## As$_2$CuLu in P4/nmm, r²SCAN geometry
r2SCAN + Boltzmann transport with a constant mean free path results
remark: not checked against measurements
orbital MR (B ⊥ I, Bλ = 100 T nm, three-axis average): 1.6 %
orbital MR (B ⊥ I, Bλ = 1000 T nm, three-axis average): 60 %
orbital magnetoresistance with field parallel to current (average of three axes, B times mean free path = 100 T nm): 0.71 %
orbital magnetoresistance with field parallel to current (average of three axes, B times mean free path = 1000 T nm): 11 %

## BaPd$_2$Sb$_2$ in I4/mmm, r²SCAN geometry
r2SCAN + spin-orbit coupling + Boltzmann transport with a constant mean free path results
remark: not checked against measurements; without dispersion, so weakly bound layers or chains may lie too far apart
orbital MR (B ⊥ I, Bλ = 100 T nm, three-axis average): 0.66 %
orbital MR (B ⊥ I, Bλ = 1000 T nm, three-axis average): 24 %
orbital magnetoresistance with field parallel to current (average of three axes, B times mean free path = 100 T nm): 0.17 %
orbital magnetoresistance with field parallel to current (average of three axes, B times mean free path = 1000 T nm): 7.2 %

## LuNi2Ge2 in I4/mmm, r2SCAN structure
HSE06 + Boltzmann transport with a constant mean free path results
remark: not checked against measurements
orbital MR (B ⊥ I, Bλ = 100 T nm, three-axis average): 0.99 %
orbital MR (B ⊥ I, Bλ = 1000 T nm, three-axis average): 22 %
orbital magnetoresistance with field parallel to current (average of three axes, B times mean free path = 100 T nm): 0.50 %
orbital magnetoresistance with field parallel to current (average of three axes, B times mean free path = 1000 T nm): 11 %

## Ca$_2$Ge$_2$Sn in P4/mbm, r²SCAN geometry
PBEsol + Boltzmann transport with a constant mean free path results
remark: not checked against measurements
orbital MR (B ⊥ I, Bλ = 100 T nm, three-axis average): 1.8 %
orbital MR (B ⊥ I, Bλ = 1000 T nm, three-axis average): 41 %
orbital magnetoresistance with field parallel to current (average of three axes, B times mean free path = 100 T nm): 0.60 %
orbital magnetoresistance with field parallel to current (average of three axes, B times mean free path = 1000 T nm): 14 %

## rock-salt YS in Fm-3m, r2SCAN structure
PBEsol + Boltzmann transport with a constant mean free path results
remark: not checked against measurements
orbital MR (B ⊥ I, Bλ = 100 T nm, three-axis average): 0.56 %
orbital MR (B ⊥ I, Bλ = 1000 T nm, three-axis average): 10 %
orbital magnetoresistance with field parallel to current (average of three axes, B times mean free path = 100 T nm): 0.28 %
orbital magnetoresistance with field parallel to current (average of three axes, B times mean free path = 1000 T nm): 2.3 %

## 4H-Ag in P63/mmc, r2SCAN structure
PBEsol + Boltzmann transport with a constant mean free path results
remark: not checked against measurements
orbital MR (B ⊥ I, Bλ = 100 T nm, three-axis average): 0.48 %
orbital MR (B ⊥ I, Bλ = 1000 T nm, three-axis average): 9.6 %
orbital magnetoresistance with field parallel to current (average of three axes, B times mean free path = 100 T nm): 0.053 %
orbital magnetoresistance with field parallel to current (average of three axes, B times mean free path = 1000 T nm): 1.5 %

## CRh$_3$Sc in Pm$\bar{3}$m, r²SCAN geometry
r2SCAN + Boltzmann transport with a constant mean free path results
remark: not checked against measurements; its Fermi surface is small, so slight doping could change this greatly
orbital MR (B ⊥ I, Bλ = 100 T nm, three-axis average): 2.8 %
orbital MR (B ⊥ I, Bλ = 1000 T nm, three-axis average): 110 %
orbital magnetoresistance with field parallel to current (average of three axes, B times mean free path = 100 T nm): 0.49 %
orbital magnetoresistance with field parallel to current (average of three axes, B times mean free path = 1000 T nm): 5.3 %

## yttrium dodecaboride (YB$_{12}$) in Fm$\bar{3}$m, r²SCAN geometry
r2SCAN + Boltzmann transport with a constant mean free path results
remark: not checked against measurements
orbital MR (B ⊥ I, Bλ = 100 T nm, three-axis average): 0.32 %
orbital MR (B ⊥ I, Bλ = 1000 T nm, three-axis average): 14 %
orbital magnetoresistance with field parallel to current (average of three axes, B times mean free path = 100 T nm): 0.16 %
orbital magnetoresistance with field parallel to current (average of three axes, B times mean free path = 1000 T nm): 5.4 %

## LaGa2 in P6/mmm, r2SCAN structure
HSE06 + Boltzmann transport with a constant mean free path results
remark: not checked against measurements; the lattice has imaginary phonons at 295 K in one or more functionals
orbital MR (B ⊥ I, Bλ = 100 T nm, three-axis average): 0.66 %
orbital MR (B ⊥ I, Bλ = 1000 T nm, three-axis average): 26 %
orbital magnetoresistance with field parallel to current (average of three axes, B times mean free path = 100 T nm): 0.27 %
orbital magnetoresistance with field parallel to current (average of three axes, B times mean free path = 1000 T nm): 13 %

## Hf$_5$NiSn$_3$ in P6$_3$/mcm, r²SCAN geometry
LAK + Boltzmann transport with a constant mean free path results
remark: not checked against measurements
orbital MR (B ⊥ I, Bλ = 100 T nm, three-axis average): 4.5 %
orbital MR (B ⊥ I, Bλ = 1000 T nm, three-axis average): 98 %
orbital magnetoresistance with field parallel to current (average of three axes, B times mean free path = 100 T nm): 2.6 %
orbital magnetoresistance with field parallel to current (average of three axes, B times mean free path = 1000 T nm): 38 %

## Li7Sn2 in Cmmm, r2SCAN structure, axes c < a < b
PBEsol + Boltzmann transport with a constant mean free path results
remark: not checked against measurements
orbital MR (B ⊥ I, Bλ = 100 T nm, three-axis average): 2.3 %
orbital MR (B ⊥ I, Bλ = 1000 T nm, three-axis average): 61 %
orbital magnetoresistance with field parallel to current (average of three axes, B times mean free path = 100 T nm): 0.77 %
orbital magnetoresistance with field parallel to current (average of three axes, B times mean free path = 1000 T nm): 18 %

## KSn$_2$ in P6$_3$/mmc, r²SCAN geometry
r2SCAN + Boltzmann transport with a constant mean free path results
remark: not checked against measurements
orbital MR (B ⊥ I, Bλ = 100 T nm, three-axis average): 2.4 %
orbital MR (B ⊥ I, Bλ = 1000 T nm, three-axis average): 51 %
orbital magnetoresistance with field parallel to current (average of three axes, B times mean free path = 100 T nm): 1.1 %
orbital magnetoresistance with field parallel to current (average of three axes, B times mean free path = 1000 T nm): 17 %

## C15 LuNi$_2$, r²SCAN geometry
PBEsol + Boltzmann transport with a constant mean free path results
remark: not checked against measurements
orbital MR (B ⊥ I, Bλ = 100 T nm, three-axis average): 1.9 %
orbital MR (B ⊥ I, Bλ = 1000 T nm, three-axis average): 57 %
orbital magnetoresistance with field parallel to current (average of three axes, B times mean free path = 100 T nm): 1.0 %
orbital magnetoresistance with field parallel to current (average of three axes, B times mean free path = 1000 T nm): 21 %

## In$_2$LaPd in Cmcm, r2SCAN-relaxed structure, a < c < b
PBEsol + Boltzmann transport with a constant mean free path results
remark: not checked against measurements
orbital MR (B ⊥ I, Bλ = 100 T nm, three-axis average): 1.8 %
orbital MR (B ⊥ I, Bλ = 1000 T nm, three-axis average): 42 %
orbital magnetoresistance with field parallel to current (average of three axes, B times mean free path = 100 T nm): 0.88 %
orbital magnetoresistance with field parallel to current (average of three axes, B times mean free path = 1000 T nm): 20 %

## LaMg$_2$Pd in Cmcm, r2SCAN-relaxed structure, a < c < b
r2SCAN + spin-orbit coupling + Boltzmann transport with a constant mean free path results
remark: not checked against measurements
orbital MR (B ⊥ I, Bλ = 100 T nm, three-axis average): 3.8 %
orbital MR (B ⊥ I, Bλ = 1000 T nm, three-axis average): 100 %
orbital magnetoresistance with field parallel to current (average of three axes, B times mean free path = 100 T nm): 1.8 %
orbital magnetoresistance with field parallel to current (average of three axes, B times mean free path = 1000 T nm): 27 %

## YWC2 in Pnma, r2SCAN structure, axes b < a < c
r2SCAN + Boltzmann transport with a constant mean free path results
remark: not checked against measurements
orbital MR (B ⊥ I, Bλ = 100 T nm, three-axis average): 2.2 %
orbital MR (B ⊥ I, Bλ = 1000 T nm, three-axis average): 58 %
orbital magnetoresistance with field parallel to current (average of three axes, B times mean free path = 100 T nm): 0.89 %
orbital magnetoresistance with field parallel to current (average of three axes, B times mean free path = 1000 T nm): 18 %